Simulation summary

isolated slab of 4 cation layers cleaved from bulk rutile TiO2 (P42/mnm) along the (110) plane, 1 adsorbed H2O per face in a 2×1 cell (38 Å²) / LDA on r²SCAN+rVV10 geometries (remark: not checked against measurements; these methods wrongly put other TiO2 phases below rutile) / formation energy from bulk rutile (P42/mnm) and free H2O molecules at 0 K: 80.7 meV per cation
atomic N adsorbed on bare C54-TiSi2(001), at an adsorbate coverage of 0.64 per square nanometre / optB88-vdW (remark: may include a relaxation of the slab itself; the thin slab distorts; the surface is metastable, as it has a lower form) / shortest N(adsorbate)-Si(surface) bond length: 1.76 Å
a-InGaZnO (In:Ga:Zn = 1:1:4), O atom (bonded to 1 In and 3 Zn; 3.97 Å from the defect) at an O vacancy (charge 0; the missing O was bonded to 1 In, 1 Ga and 1 Zn; nearest metals Ga at 1.4 Å, In at 1.8 Å, Zn at 2.5 Å, In at 3.5 Å and In at 3.5 Å) / LAK on r²SCAN geometries (remark: such values missed their lab check; a learned potential made the glass) / ¹⁷O quadrupolar coupling constant C_Q: -2.48 MHz
CHCHC* → CCHC* + H* on Rh(111) already carrying 4.0 × 10¹⁴ I adatoms/cm², 1.01 nm² of surface per periodic cell / rev-vdW-DF2 (remark: not checked against measurements) / surface reaction energy ΔE, each adsorbate in its own cell: 0.34 eV
Ti2Ag (I4/mmm), r2SCAN-optimized geometry / LAK + Boltzmann transport with a constant mean free path (remark: the same calculation in r2SCAN missed its lab check) / apparent carrier conc. n_Hall at 295 K (from magnitude of avg. RH): 5.15 ×10²² cm⁻³ / μH/λ at 295 K (mean free path λ in nm): 0.807 cm² V⁻¹ s⁻¹
Σ57 (227)[1-10] symmetric tilt grain boundary in CsCl-type IrAl / r²SCAN / r_max of interstitial sites (site centre to nearest nucleus): 2.19 Å
beta-gallium oxide (C2/m), H–S defect pair (H_{i}–S_{O}), q = +1, 3-fold coordinated O site, host O–Ga bond lengths 1.84–1.94 Å / r²SCAN (remark: such values missed their lab check) / ΔEB(O 1s) w.r.t. perfect bulk (initial-state approx., 1 atom, 3.5 Å from defect center): 0.19 eV / ΔEB(O 1s) w.r.t. perfect bulk (initial-state approx., 1 atom, 3.8 Å from defect center): 0.50 eV
free-standing (100) film of 7 cation layers cut from body-centred tetragonal (P42/mnm) GaN, Miller indices referred to a 5.5 × 5.5 × 3.2 Å cell, clean surface / r²SCAN+rVV10 (remark: not checked against measurements) / cation layer 1 effective coordination number (layers numbered from the surface, mean of top and bottom): 3.4 / cation layer 2 effective coordination number (layers numbered from the surface, mean of top and bottom): 3.9 / cation layer 3 effective coordination number (layers numbered from the surface, mean of top and bottom): 4.0 / cation layer 4 effective coordination number (layers numbered from the surface, mean of top and bottom): 4.0